| Formula | Space group | System | Method | Result | experiment |
|---|---|---|---|---|---|
| copper indium selenide | C2/m | P2/m chemical order, 50% hetero-pairs | DFT-HSE06 | calculated bandgap 0.00 eV | CuInSe2 (chalcopyrite, I-42d): band gap 1.05 eV (direct) |
| Nb2Ir3Co3 | P-6m2 | - | mTASK | magnetization M 0.48 μ_B/atom | - |